Compound  Space group  Case  Functional  Remark  Result
wet-chemical scission of the hafnium silicate model compound HfF3–OSi(OH)3 at its Hf–O linkage by HF combined with H3O⁺ in aqueous medium  -  +3 explicit H2O, 1 M etchant in already associated form, alternative to the lowest route found, entering ligand binds the metal first  PBE0-D3(BJ)/SMD//B3LYP-D4  this method missed its lab check; the metal has fewer neighbors than in many solids, so may react far more easily than its film; the metal may hold too few waters; ωB97M-V's barriers on metals are below measured ones; forms with a further bridge, which can be much lower, were left out  activation free energy at 25 °C (largest rise from the reactants or any earlier minimum) 54.6 kJ mol⁻¹
ordered Hf0.5Zr0.5O2  Pc  Sr_Hf–N_O pair, polar orthorhombic phase, Hf and Zr in alternate (001) planes, charge +2, spin 1/2, on the O site with 2 Hf and 1 Zr at a mean 2.11 Å, about C1 symmetry, nucleus: Zr with 6 O at 1.99 to 2.48 Å and 1 N at 2.23 Å, 2.23 Å from the atom with the most spin  r²SCAN on HSE06 geometries  the isotropic part lacks core polarization; in a test radical the isotropic part was over 25% off the all-electron value  axial hyperfine parameter b of ⁹¹Zr (defined by A∥ = a + 2b) -5.91 MHz